Simulation summary

Crystal; Space group; Case; Theory; Modulus of elasticity in shear [GPa]; Young's modulus [GPa]
Cr₂VB₂; P4₂/mnm; -; r²SCAN; 226; 544
Zr4CSb2; I4/mmm; -; r²SCAN; 38; 102
Al₅Sc₂Y₃B₂₀; Cmmm; -; r²SCAN; 158; 369
Al₂Ga₂CuNi₅; R-3m; no spin; r²SCAN; 52; 142
CoBO₃; P2₁/c; -; r²SCAN; 173; 427
NiCuZn2; P4/mmm; -; r²SCAN; 44.1; 120
Be₃Cr₂Si; P6₃/mmc; -; r²SCAN; 149; 309
Li2(N3)Cl; Ibam; -; GGA-PBE; 9; 25